{"compound": "bare Mo(110) versus amorphous InGaZnO4 with 6.9 OH per nm²", "system": "initial uptake of MoF6 with no inhibitor, precursor at 10 Pa", "method": "transition-state theory on rev-vdW-DF2//r2SCAN+rVV10 (no better than guessing on published processes)", "remark": "this method missed its lab check on sticking probabilities; first steps on ideal surfaces, not a film's selectivity; one patch of a glass that a learned potential made; the slab has a lower form; this approach missed its lab check on selectivity; uptake on Mo(110) may be too high", "base-10 logarithm of the uptake rate on Mo(110) relative to InGaZnO4 at 250 °C": 0.0, "base-10 logarithm of the uptake rate on Mo(110) relative to InGaZnO4 at 400 °C": 0.0, "base-10 logarithm of the uptake rate on Mo(110) relative to InGaZnO4 at 550 °C": 0.2}
{"compound": "clean TiN(100) surface", "system": "reaction [C8H17O3P]H* + MoCl5 → [C8H17O3P]MoCl4* + HCl at a full inhibitor layer of octylphosphonic acid (bound by OctPO3H2 → PC8H18O3* + ½ H2; 5.0 per nm²), less one molecule per cell,, A = 1.78 nm² per cell", "method": "optB88-vdW//r2SCAN+rVV10", "remark": "not checked against measurements", "ΔEr for forming the adsorbed products from the non-interacting reactants [eV]": -0.62}
{"compound": "methylated amorphous SiO2 (a model of SiOCH), with 2.8 Si-CH3 and 1.4 OH per nm²", "system": "bis(1-dimethylamino-2-propoxo)nickel adsorbed on a full inhibitor layer of (dimethylamino)trimethylsilane (bound by SiMe3(NMe2) + H* → SiC3H9* + C2H7N; 0.7 per nm²), 1.45 nm² cell, gas at 10 Pa", "method": "transition-state theory on HSE06-D3(BJ)//r2SCAN+rVV10", "remark": "not checked against measurements; one patch of a glass that a learned potential made; the slab may have a lower form; with estimated vibrations", "log10 θeq of the intact molecule at 250 °C, neglecting reactions": -6.6}
{"compound": "amorphous Al2O3 with 7.2 OH per nm²", "system": "reaction O-H* + WCl5 → O-WCl4* + HCl at a full inhibitor layer of bis(dimethylamino)dimethylsilane (bound by SiMe2(NMe2)2 + H* → SiC4H12N* + C2H7N; 1.8 per nm²), 1.11 nm² cell, gas at 10 Pa", "method": "transition-state theory on r2SCAN+rVV10", "remark": "not checked against measurements; from a constrained structure, not a true saddle; one patch of a glass that a learned potential made; the slab has a lower form; the top may be a constrained point on the way into the layer; with estimated vibrations", "log10(ν / s⁻¹) of the reaction out of the adsorbed state at 400 °C": 14.2}
{"compound": "F-terminated amorphous HfO2 (6.7 F nm⁻²)", "system": "reaction [C4H9S]* + Ru(tmm)(CO)3 → [C4H9S]Ru(tmm)(CO)2* + CO (Ru(tmm)(CO)3 = tricarbonyl(trimethylenemethane)ruthenium) at a full inhibitor layer of butanethiol (bound by BuSH + F* → C4H9S* + HF; 4.2 per nm²), less one molecule per cell,, 1.19 nm² periodic slab, gas held at 10 Pa", "method": "transition-state theory on HSE06-D3(BJ)//r2SCAN+rVV10", "remark": "not checked against measurements; an unconfirmed saddle; one patch of a glass that a learned potential made; the separated products may be too high; the slab has a lower form; with estimated vibrations", "log10(r_net / s⁻¹) per site at 150 °C, competing reactions neglected": -16.4, "log10(r_net / s⁻¹) per site at 250 °C, competing reactions neglected": -13.5, "log10(r_net / s⁻¹) per site at 350 °C, competing reactions neglected": -11.5}
{"compound": "clean Ru(0001) surface", "system": "reaction C6H18NSi2* → CH2* + C5H16NSi2* at a full inhibitor layer of hexamethyldisilazane (bound by SiMe3(NHSiMe3) → Si2C6H18N* + ½ H2; 1.9 per nm²), A = 1.57 nm² per cell", "method": "RPBE//r2SCAN+rVV10", "remark": "r2SCAN+rVV10 missed its lab check on layers' densities and losses", "activation energy [eV]": 0.17}
{"compound": "Si(100)-(2×1), with one NH2 and one H on each dimer, and every NH2 on the same side of the row", "system": "MoO2Cl2 adsorbed on a full inhibitor layer of butanethiol (bound by BuSH + NH2* → C4H9S* + NH3; 3.4 per nm²), 1.18 nm² cell, gas at 10 Pa", "method": "transition-state theory on rev-vdW-DF2//r2SCAN+rVV10", "remark": "not checked against measurements; with estimated vibrations", "log10 θeq of the intact molecule at 400 °C, neglecting reactions": -10.8}
{"compound": "bare Pt(111)", "system": "reaction Ru(acac)2(CO)2 → C12H13O6Ru* + H* (by C-H scission; Ru(acac)2(CO)2 = bis(acetylacetonato)dicarbonylruthenium), 1.67 nm² cell, gas at 10 Pa", "method": "transition-state theory on rev-vdW-DF2//r2SCAN+rVV10", "remark": "this method missed its lab check on sticking probabilities; its electronic state is in doubt", "log10 of the reaction probability at 250 °C": 0.0}
{"compound": "bare Mo(110)", "system": "reaction [C6H12BO2]* + MoO2Cl2 → Cl* + [C6H12BO2]MoO2Cl* at a full inhibitor layer of pinacolborane (bound by HBpin → BC6H12O2* + ½ H2; 2.6 per nm²), 1.54 nm² cell, gas at 10 Pa", "method": "transition-state theory on optB88-vdW//r2SCAN+rVV10", "remark": "not checked against measurements; from a constrained structure, not a true saddle; the top may be a constrained point on the way into the layer; with estimated vibrations", "decadic logarithm of the reverse reaction rate constant, k in s⁻¹, at 400 °C": -15.4, "log10 of the reaction probability at 400 °C": -7.6}
{"compound": "Si0.5Ge0.5(100)-2×1 surface with one hydrogen atom bonded to each end of every dimer", "system": "reaction MoCl5 → MoCl5* (in which the surface's Si-Ge bond parts), A = 1.22 nm² per cell", "method": "HSE06-D3(BJ)//r2SCAN+rVV10", "remark": "not checked against measurements; one random arrangement of the alloy; other bonds change too", "ΔEr for forming the adsorbed products from the non-interacting reactants [eV]": -0.99}
{"compound": "amorphous MoO3 with 4.1 OH per nm² (a model of molybdenum's native oxide)", "system": "tricarbonyl(trimethylenemethane)ruthenium adsorbed on a full inhibitor layer of bis(dimethylamino)dimethylsilane (bound by SiMe2(NMe2)2 + H* → SiC4H12N* + C2H7N; 2.0 per nm²), 1.46 nm² cell", "method": "transition-state theory on optB88-vdW//r2SCAN+rVV10", "remark": "not checked against measurements; one patch of a glass that a learned potential made; with estimated vibrations", "base-10 logarithm of the rate constant for desorption of the intact molecule in s⁻¹ at 150 °C": 9.9, "base-10 logarithm of the rate constant for desorption of the intact molecule in s⁻¹ at 250 °C": 11.4, "base-10 logarithm of the rate constant for desorption of the intact molecule in s⁻¹ at 350 °C": 12.3}
{"compound": "clean W(110) surface", "system": "MoCl5 adsorbed on a full inhibitor layer of pinacolborane (bound by HBpin → BC6H12O2* + ½ H2; 2.7 per nm²), less one molecule per cell,, A = 1.48 nm² per cell", "method": "transition-state theory on rev-vdW-DF2//r2SCAN+rVV10", "remark": "not checked against measurements; with estimated vibrations", "Arrhenius activation energy for molecular desorption (400 °C) [eV]": 6.03, "base-10 logarithm of the rate constant for desorption of the intact molecule in s⁻¹ at 250 °C": -39.4, "base-10 logarithm of the rate constant for desorption of the intact molecule in s⁻¹ at 400 °C": -26.5, "base-10 logarithm of the rate constant for desorption of the intact molecule in s⁻¹ at 550 °C": -18.2}
{"compound": "clean Cu(111) surface", "system": "reaction Ta(NtBu)(NMe2)3 → C10H26N4Ta* + H* (by C-H scission; Ta(NtBu)(NMe2)3 = (tert-butylimido)tris(dimethylamido)tantalum) at a full inhibitor layer of butanethiol (bound by BuSH → C4H9S* + ½ H2; 6.1 per nm²), A = 1.48 nm² per cell", "method": "rev-vdW-DF2//r2SCAN+rVV10", "remark": "not checked against measurements; a surface atom is drawn up, over an unknown barrier; from a constrained structure, not a true saddle", "transition-state energy referenced to the reactants at infinite separation [eV]": 3.52, "activation energy Ea referenced to the adsorbed state [eV]": 4.04, "change in transition-state energy due to the inhibitor (inhibited − uninhibited, most favorable site on each) [eV]": 3.96}
{"compound": "amorphous WO3 with 4.1 OH/nm² (model of the native oxide on W)", "system": "(1-ethyl-1,4-cyclohexadiene)(ethylbenzene)ruthenium adsorbed, A = 1.46 nm² per cell", "method": "r2SCAN+rVV10", "remark": "an electron probably moves on adsorption; crowded by its periodic images; one patch of a glass that a learned potential made; the adsorbed molecule is an ion", "harmonic ΔS of adsorption at 250 °C and 1 bar [J/(mol K)]": -191}
{"compound": "clean Rh(111) surface", "system": "reaction MoOCl4 → MoCl4* + O*, A = 0.99 nm² per cell", "method": "optB88-vdW//r2SCAN+rVV10", "remark": "not checked against measurements; its electronic state is in doubt; r2SCAN+rVV10's magnetism here may be an artefact", "ΔE, separated reactants → adsorbed products, annealed surface [eV]": -2.82}
{"compound": "hydroxylated wurtzite ZnO(0001), with 5.6 bridging OH per nm²", "system": "tricarbonyl(2,3-dimethylbutadiene)ruthenium adsorbed, 1.08 nm² cell", "method": "ωB97M-V//r2SCAN+rVV10", "remark": "not checked against measurements; a lower, reacted state exists; the polar slab has an unscreened field", "ΔE_ads for the molecularly adsorbed state (negative = stable) [eV]": -0.84}
{"compound": "bare WC(0001) with W termination", "system": "reaction HfCl4 → HfCl3* + Cl* at a full inhibitor layer of (dimethylamino)trimethylsilane (bound by SiMe3(NMe2) → SiC4H12N* + CH3*; 1.1 per nm²), A = 0.88 nm² per cell", "method": "optB88-vdW//r2SCAN+rVV10", "remark": "not checked against measurements", "transition-state energy referenced to the reactants at infinite separation [eV]": -1.72, "activation energy Ea referenced to the adsorbed state [eV]": 0.12, "ΔEr for forming the adsorbed products from the non-interacting reactants [eV]": -1.71}
{"compound": "bare C54 TiSi2(001) surface", "system": "reaction C4H7O* → C3H7* + CO* at a full inhibitor layer of butanal (bound by butanal → C4H7O* + H*; 3.8 per nm²), A = 1.57 nm² per cell", "method": "transition-state theory on r2SCAN+rVV10", "remark": "this method missed its lab check on layers' densities and losses; the products may lie far above their lowest places; the slab has a lower form; with estimated vibrations", "decadic logarithm of the reverse reaction rate constant, k in s⁻¹, at 250 °C": 10.5}
{"compound": "bare Cu(111) compared with AlN(0001) terminated on its top Al atoms by NH2 (three sites in four) and NH3 (one site in four)", "system": "initial uptake of tetraisopropoxohafnium with no inhibitor, partial pressure of the precursor: 10 Pa", "method": "transition-state theory on optB88-vdW//r2SCAN+rVV10 (no better than guessing on published processes)", "remark": "r2SCAN+rVV10 missed its lab check on sticking probabilities; first steps on ideal surfaces, not a film's selectivity; this approach missed its lab check on selectivity; uptake on AlN may be too low; uptake on Cu(111) may be too high", "base-10 logarithm of the uptake rate on Cu(111) relative to AlN at 250 °C": 3.6, "base-10 logarithm of the uptake rate on Cu(111) relative to AlN at 350 °C": 3.8}
{"compound": "amorphous Si3N4 with 4.3 NH2 and 4.3 NH per nm²", "system": "reaction [C2H3O2]* + MoCp2H2 → H* + [C2H3O2]MoH(C5H5)2 (MoCp2H2 = bis(cyclopentadienyl)dihydridomolybdenum) at a full inhibitor layer of acetic acid (bound by AcOH + NH2* → C2H3O2* + NH3; 4.3 per nm²), less one molecule per cell,, 1.16 nm² cell, gas at 10 Pa", "method": "transition-state theory on ωB97M-V//r2SCAN+rVV10", "remark": "not checked against measurements; its edge-sharing tetrahedra may be unusually reactive; one patch of a glass that a learned potential made; the slab has a lower form; with estimated vibrations", "EA (Arrhenius) for volatile product desorption at 250 °C [eV]": 1.28, "log10 k in s⁻¹ for the product desorption step at 250 °C": 7.3}
{"compound": "amorphous InGaZnO4 with 6.9 OH per nm²", "system": "reaction Hf(NEtMe)4 → Hf(NEtMe)3* + NEtMe* (Hf(NEtMe)4 = tetrakis(ethylmethylamido)hafnium), 2.33 nm² cell, gas at 10 Pa", "method": "transition-state theory on optB88-vdW//r2SCAN+rVV10", "remark": "r2SCAN+rVV10 missed its lab check on sticking probabilities; a higher saddle may lie on the way; a lower path may exist; includes a rearrangement of the surface; one patch of a glass that a learned potential made; the adsorbed molecule has a nearly broken bond; the product can fall back, so it assumes a further step that takes 1 s; the slab has a lower form; with estimated vibrations", "log10(r_net / s⁻¹) per site at 150 °C, competing reactions neglected": -11.0, "log10(r_net / s⁻¹) per site at 250 °C, competing reactions neglected": -9.0, "log10(r_net / s⁻¹) per site at 350 °C, competing reactions neglected": -7.6, "log10(r_net / s⁻¹) per site at 450 °C, competing reactions neglected": -7.0}